Simulation summary

At the r2SCAN-D4//ωB97X-D3(BJ) level, the reactant complex of the gas-phase abstraction Ir(EtCp)(CO)2 + OH → Ir(cyclo[C(CH2CH2)CHCHCHCH])(CO)2 + H2O (doublet state) (remark: not checked against measurements) shows an enthalpy relative to the separated reactants at 298 K of -77.1 kJ/mol.
At the DD-PBE0 on HSE06 geometries level, a complex of substitutional Sc on the Zr site and substitutional C on the O site in baddeleyite (ZrO₂) (charge +1, spin 1, on the O site with 3 Zr at a mean 2.09 Å, about C1 symmetry, nucleus: Zr with 6 O at 2.04 to 2.33 Å and 1 C at 2.46 Å, 2.46 Å from the atom with the most spin) shows an integrated spin magnetization in the atom's Voronoi volume of 0.091 electrons.